Computed values

Q: What does r2SCAN + SOC give for BaMoO4Cl in C2/m?
A: The energy separation of the spin-split valence bands is 0.00 meV, the valence-band spin-splitting coefficient α is 0.00 eV Å, the magnitude of the conduction-band spin splitting is 0.00 meV and the spin-splitting parameter α of the conduction band is 0.00 eV Å.

Q: What does r2SCAN give for tetragonal PdYAs2 in P4/nmm?
A: The electronic DOS at the Fermi energy is 0.73 per eV per atom.